| compound | symmetry | case | observed | functional | remark | result |
|---|---|---|---|---|---|---|
| PbSn3Te4 | Cmmm | Sb substituting for Te (next to 2 Pb and 4 Sn), 1 in 16 | - | r2SCAN meta-GGA | - | unit-cell parameter a 8.999 Å; cell length b 12.80 Å; lattice parameter c 4.534 Å; mean distance between the dopant and its 6 nearest neighbours 3.101 Å; relative change in volume per atom -1.026 % |
| Ag2AlBO4 | I-4 | - | - | r2SCAN meta-GGA | - | unit-cell parameter a 4.837 Å; lattice parameter c 7.428 Å; density ρ 6.069 g/cm^3; average nearest-neighbor distance ⟨dNN⟩ 1.751 Å; separation of the closest pair of atoms 1.484 Å |
| TaVAl6 | P4/mmm, no. 123 | germanium-on-aluminum substitution (next to 8 Al and 4 V), doped with 8.33% germanium | - | r2SCAN meta-GGA | - | unit-cell parameter a 3.790 Å; lattice parameter c 8.385 Å; mean distance between the dopant and its 12 nearest neighbours 2.761 Å; relative change in volume per atom 0.072 % |
| InGa2P3 | P3m1 | Si substituting for Ga (site 3 of 4), 1 in 12 | - | r2SCAN meta-GGA | - | unit-cell parameter a 3.965 Å; lattice parameter c 19.38 Å; mean distance between the dopant and its 4 nearest neighbours 2.300 Å; relative change in volume per atom 0.017 % |
| VPt12Pd3 | P4/mmm, no. 123 | gold-on-platinum substitution (site 3 of 5), doped with 8.33% gold | - | r2SCAN meta-GGA | - | unit-cell parameter a 3.925 Å; lattice parameter c 15.75 Å; mean distance between the dopant and its 12 nearest neighbours 2.824 Å; relative change in volume per atom 0.972 % |
| MgSc2Zn | P4mm, no. 99 | - | - | r2SCAN meta-GGA | - | unit-cell parameter a 3.155 Å; lattice parameter c 8.463 Å; density ρ 3.539 g/cm^3; average nearest-neighbor distance ⟨dNN⟩ 2.938 Å; separation of the closest pair of atoms 2.853 Å |
| Sr2MnCu3As4 | P-4m2, no. 115 | gold-on-copper substitution (5-fold site), doped with 6.67% gold | - | r2SCAN meta-GGA | not the ground state | unit-cell parameter a 4.369 Å; lattice parameter c 10.23 Å; mean distance between the dopant and its 5 nearest neighbours 2.658 Å; relative change in volume per atom 1.082 % |
| ScZrPd6 | P4/mmm | Ti substituting for Zr, 1 in 4 | - | r2SCAN meta-GGA | - | unit-cell parameter a 3.974 Å; lattice parameter c 7.968 Å; mean distance between the dopant and its 12 nearest neighbours 2.775 Å; relative change in volume per atom -0.926 % |
| Ag2GeSbS4 | Pmn21, no. 31 | tellurium-on-antimony substitution, 1 out of 4 | - | r2SCAN meta-GGA | doubtful: the k-mesh, or the interpolation on it, may be too coarse | unit-cell parameter a 9.848 Å; cell length b 6.140 Å; lattice parameter c 5.950 Å; mean distance between the dopant and its 4 nearest neighbours 2.599 Å; relative change in volume per atom -0.372 % |
| Sc2Co3Al | - | slab model of the (10-10) surface, with a thickness of about 9 Å, orientation given in the ordered crystal's own axes | - | DFT (PBEsol) | - | unit-cell parameter a 5.008 Å; cell length b 7.548 Å; average nearest-neighbor distance ⟨dNN⟩ 2.445 Å; thickness excluding van der Waals radii 7.294 Å |
| In3Ga5Se6S2 | P3m1, no. 156 | - | - | r²SCAN+D3(BJ) | - | unit-cell parameter a 3.805 Å; lattice parameter c 32.60 Å |
| BaScO3 | Pm-3m, no. 221 | tin-on-scandium substitution, 1 out of 8 | - | r2SCAN meta-GGA | - | unit-cell parameter a 4.171 Å; mean distance between the dopant and its 6 nearest neighbours 2.061 Å; relative change in volume per atom -0.288 % |
| GeSi7 | Pmn21, no. 31 | indium-on-germanium substitution, 1 out of 4 | - | r2SCAN meta-GGA | - | unit-cell parameter a 3.855 Å; cell length b 15.58 Å; lattice parameter c 5.515 Å; mean distance between the dopant and its 4 nearest neighbours 2.553 Å; relative change in volume per atom 1.503 % |
| Mn2Fe2Co | R3m, no. 160 | - | - | DFT (PBEsol) | - | unit-cell parameter a 2.420 Å; lattice parameter c 29.73 Å; density ρ 9.265 g/cm^3; average nearest-neighbor distance ⟨dNN⟩ 2.407 Å; separation of the closest pair of atoms 2.388 Å |
| famatinite Cu3SbS4 | I-42m, no. 121 | selenium-on-antimony substitution, 1 out of 4 | - | r2SCAN meta-GGA | - | unit-cell parameter a 5.366 Å; lattice parameter c 10.70 Å; mean distance between the dopant and its 4 nearest neighbours 2.452 Å; relative change in volume per atom -0.578 % |
| CaAuAgIn | F-43m | - | - | r2SCAN meta-GGA | - | unit-cell parameter a 6.981 Å |
| Cs2KMoF6 | Fm-3m | - | a = 9.21 Å (elpasolite, powder diffraction) | r2SCAN meta-GGA | - | unit-cell parameter a 9.203 Å |
| MoCr2 | Fd-3m | W substituting for Cr, 1 in 16 | - | r2SCAN meta-GGA | - | unit-cell parameter a 6.800 Å; mean distance between the dopant and its 6 nearest neighbours 2.510 Å; relative change in volume per atom 1.932 % |
| HfTiSnS6 | R3, no. 146 | bismuth-on-hafnium substitution, 1 out of 4 | - | r²SCAN+D3(BJ) | - | unit-cell parameter a 6.248 Å; lattice parameter c 17.51 Å; mean distance between the dopant and its 6 nearest neighbours 2.677 Å; relative change in volume per atom 1.085 % |
| cubic BaZrO3 | Pm-3m, no. 221 | palladium-on-zirconium substitution, 1 out of 8 | - | HSE06 hybrid DFT | - | unit-cell parameter a 4.166 Å; mean distance between the dopant and its 6 nearest neighbours 2.034 Å; relative change in volume per atom -1.875 % |
| AgAlO2 | Pna21 | Pb substituting for Ag, 1 in 8 | - | r2SCAN meta-GGA | - | unit-cell parameter a 5.433 Å; cell length b 7.082 Å; lattice parameter c 5.440 Å; mean distance between the dopant and its 4 nearest neighbours 2.480 Å; relative change in volume per atom 2.770 % |
| Ti5TaIr2 | P-4m2 | - | - | r2SCAN meta-GGA | - | unit-cell parameter a 5.027 Å; lattice parameter c 5.004 Å |
| SrLa2Cu6 | P6/mmm, no. 191 | - | - | r2SCAN meta-GGA | - | unit-cell parameter a 7.426 Å; lattice parameter c 3.968 Å; density ρ 6.543 g/cm^3; average nearest-neighbor distance ⟨dNN⟩ 2.688 Å; mean bond length at the Cu site for 3-fold coordination 2.475 Å |
| KTl | Cmce, no. 64 | - | - | r2SCAN meta-GGA | - | unit-cell parameter a 15.59 Å; cell length b 15.29 Å; lattice parameter c 8.043 Å |